Within r²SCAN+rVV10, an ordered Y3GeTe1.5S0.5(100) slab in C2/m, monoclinic (Y-terminated, with GeTe beneath) is found to have a tensile surface stress averaged over directions of 1.1 N/m. BiSb3Te6 in P21/m, monoclinic was studied in r²SCAN+rVV10, where its volume equals 34.7 Å³ per atom. A Sc substitutional on Hf paired with an Y substitutional on Zr in ordered Hf0.5Zr0.5O2 in Pc, monoclinic (ordered alloy) was studied in PBE0 (remark: the host may rearrange around Sc_Hf–Y_Zr(+2); the host may rearrange around Sc_Hf–Y_Zr(+1)), where its transition level above valence band (+2/+1) equals 0.80 eV. Within DFT-r2SCAN, a Ru2Lu5O12(11-2) slab in C2/m, monoclinic (O-terminated, with RuO4 beneath) is found to have a moment within spheres of topmost atoms (Ru) of 0.90 μB. An Al vacancy in Al2Ge2O7 in C2/c, monoclinic was studied in r²SCAN with HSE06 band edges (remark: further charges may be stable), where its unpaired electrons (charge +2) equals 1, its unpaired electrons (charge +1) equals 2, its unpaired electrons (charge -1) equals 2, its unpaired electrons (charge -2) equals 1 and its unpaired electrons (charge -3) equals 0.00. a Hf3ScSi4(100) slab in Pm, monoclinic (HfSi-terminated, with Si beneath and, on the other side, ScSi-terminated, with Si beneath) was studied in DFT-r2SCAN, where its mean surface energy equals 1.75 J/m² and its mean tensile surface stress averaged over directions equals 0.9 N/m. O-vacancy-assisted migration of O-site F in monoclinic ZrO2 (+1 charge state) was studied in DFT-HSE06 (remark: this method missed its lab check), where its migration barrier (within the (1 0 0) plane) equals 2.70 eV. Within r²SCAN with HSE06 band edges, a H interstitial defect in Cu3Tb3Sb4 in I-43d, cubic (remark: 4f levels left out) is found to have a transition level above valence band (+1/0) of 0.57 eV and a transition level below conduction band (+1/0) of 0.01 eV. Within r²SCAN with HSE06 band edges, a S interstitial in rock salt MgS (under the most favorable growth conditions for the defect) is found to have a formation energy with Fermi level in mid gap of 2.46 eV. a β-GeSe2(012) slab in P21/c, monoclinic (terminated by Se (out of GeSe), with Ge, 2 Se (out of GeSe3), 2 Se, Se, 2 Ge, GeSe (out of GeSe3), Se, GeSe2, Ge (out of GeSe) and Se beneath) was studied in r²SCAN+rVV10, where its tensile surface stress averaged over directions equals 0.0 N/m. Within r²SCAN with HSE06 band edges, S on the Tl site in Tl3BS3 in P21/m, monoclinic (4f position, fractional coordinates 0.28, 0.55, 0.67, optimal growth conditions for forming this defect) (remark: further charges may be stable) is found to have a formation energy with Fermi level at valence band top (charge +3) of 1.03 eV, a formation energy with Fermi level at valence band top (charge +2) of 1.18 eV, a formation energy with Fermi level at valence band top (charge +1) of 0.33 eV and a formation energy with Fermi level at valence band top (charge 0) of 1.09 eV. A neutral Mg vacancy in YMgGa in P-62m (Mg-rich) was studied in DFT-r2SCAN, where its formation energy equals 1.66 eV. A dilute Cu dopant in Sn2Zr in Fddd, orthorhombic was studied in DFT-r2SCAN (remark: it replaces Sn), where its heat of solution at saturation equals 1.24 eV and its change of volume equals -6.2 Å³ per solute atom. Within DFT-r2SCAN, an Au2SrGe2(001) slab in I4/mmm, tetragonal (terminated by half a plane of Sr, with Ge beneath) is found to have a work function of 2.26 eV. A Se interstitial in Cu3POSe3 in Cm, monoclinic was studied in r²SCAN with HSE06 band edges (remark: further charges may be stable), where its unpaired electrons (charge 0) equals 0.00, its unpaired electrons (charge -1) equals 1 and its unpaired electrons (charge -2) equals 0.00. Within DFT-HSE06, a Li interstitial defect in ZrS2 in R-3m, rhombohedral is found to have a transition level above valence band (+1/0) of 1.62 eV and a transition level below conduction band (+1/0) of 0.02 eV.